DFT results

We ran DFT (r2SCAN) on a neutral O vacancy in lutetium stannate (Fd-3m, #227) and found that its change in net magnetic moment per vacancy is 0.00 Bohr magnetons. When a neutral O vacancy in Ba2NiIrO6 (I4/mmm, #139) is calculated with r2SCAN+U, the change in net magnetic moment per vacancy is 0.00 Bohr magnetons. We ran r2SCAN+rVV10 on a neutral Cd vacancy in HgCd2TeSe2 (Cc, #9) and found that its change in net magnetic moment per vacancy is 0.00 Bohr magnetons. When a neutral Cd vacancy in Cd3I5 (P3m1, #156) is calculated with r2SCAN+rVV10, the change in net magnetic moment per vacancy is 0.00 Bohr magnetons.